Calculated properties

Si-Si bond oxidation by peracetic acid in water (Si cluster model SiH(SiH3)F-SiH3), stepwise oxidation mechanism, 3 additional explicit waters, etchant concentration 1 mol/L by r²SCAN-D4/SMD//B3LYP-D4 (remark: this method missed its lab check) => Gibbs free energy of the reactant complex relative to the separated reactants at 25 °C 21.5 kJ mol⁻¹, ΔG_TS1 vs. isolated reactants (Si–O bond making plus 2 H transfers, T = 25 °C) 30.1 kJ mol⁻¹, Gibbs free energy of the intermediate (adduct) relative to the separated reactants at 25 °C 32.6 kJ mol⁻¹, Gibbs free energy change from the free reactants to the second transition state (Si–O bond forms as the Si–Si and O–O bonds break, with 2 hydrogen transfers) at 25 °C 30.4 kJ mol⁻¹, relative Gibbs energy of the post-reaction complex (25 °C, separated reactants as zero) -491.8 kJ mol⁻¹
Al2O3(0001) (α phase, clean surface), C atom (bonded to 3 H and S) of intact adsorbed MeSH, surface concentration Γ = 0.73 nm⁻² by r²SCAN ΔSCF on r²SCAN+rVV10 geometries (remark: its lab check passed, but had no case like this) => C 1s XPS peak position on a binding-energy scale zeroed at the adsorbate-free surface's vacuum level and calibrated with one measured line 291.37 eV